First-principles data

HfB<sub>2</sub> [P6/mmm], nickel hopping between interstitial positions by RPBE on r2SCAN geometries (remark: not checked against measurements; may not be converged with the cell's size) → solution energy at the highest saddle (against bulk Ni) 8.01 eV
W [Pm-3n], beryllium hopping between interstitial positions by DFT-r2SCAN (remark: not checked against measurements) → solution energy at the highest saddle (against bulk Be) 4.00 eV